First-principles data

MACE-MPA-0 (machine-learned potential) gives a neutral rhodium vacancy in YRhAl<sub>5</sub> (P4/mmm) (56-atom cell, from the pure elements) an E<sub>f</sub> of 3.44 eV.